Simulation summary

B3LYP-D4/C-PCM predicts that the third transition state in the aqueous cleavage of the Si-H bond of Si(OSiH3)3-H (a cluster model of silicon's native oxide) by NH2O⁻ (3 further explicit waters, etchant at 1 mol/L, associative path; at this point: Si-H breaks and H transfer) has a Si-H bond distance (bond to the leaving group) of 1.839 Å and an absolute value of the imaginary frequency of 965 cm⁻¹.
ωB97X-D3(BJ) gives the gas-phase protolysis SiH2Cl2 + HI → SiHCl2I + H2 a R_Si–H (reacting bond in reactant 1) of 1.47 Å, a BO_Mayer(Si–H) of the reacting bond in reactant 1 of 0.94, a Hirshfeld partial charge on the Si atom of the first reactant of 0.35 e, a H–I bond length (reacting bond, second reactant) of 1.61 Å and a Mayer bond order of the reacting H-I bond in the second reactant of 0.99.
ωB97X-D3(BJ) gives the reactant complex of the gas-phase ligand exchange SiH2I2 + AlCl3 → SiHClI2 + AlHCl2 (singlet) a Si-H internuclear distance for the bond broken in going from reactants to products of 1.47 Å, a silicon-hydrogen bond order from Mayer analysis for the bond that the reaction breaks of 0.94, an Al-Cl internuclear distance for the bond broken in going from reactants to products of 2.11 Å, an aluminum-chlorine bond order from Mayer analysis for the bond that the reaction breaks of 1.12, a Si-Cl bond distance (bond that forms during the reaction) of 3.40 Å and a Mayer bond order of the new Si–Cl bond made by the reaction of 0.06.
ωB97X-V gives the transition state of the gas-phase oxidative addition Mo(CO)5 + SiH2Cl2 → MoH(SiHCl2)(CO)5 (singlet path) a r(Si–H) for the bond being broken of 1.67 Å, a Si-H Mayer bond order (breaking bond) of 0.46, a forming Mo–Si bond length of 2.63 Å, a MBO of the forming Mo–Si bond of 0.58, a forming Mo–H bond length of 1.77 Å and a MBO of the forming Mo–H bond of 0.44.